DFT results

amorphous MoO3 with 4.1 OH/nm² (model of the native oxide on Mo), reaction RuCp2 → C10H9Ru* + H* (by C-H scission, and then H2O leaves to the gas, taking the surface's OH with it; RuCp2 = bis(cyclopentadienyl)ruthenium), lateral cell area: 1.46 nm² by rev-vdW-DF2//r²SCAN+rVV10 (remark: r2SCAN+rVV10 missed its lab check on barriers; a lower path may exist; a spin crossing wasn't calculated; a structure isn't fully relaxed; an electron probably moves on adsorption; from a constrained structure, not a true saddle; its electronic state is in doubt; one patch of a glass that a learned potential made; the adsorbed molecule is an ion; the path was followed in a higher electronic state) → activation barrier from the adsorbed state 1.40 eV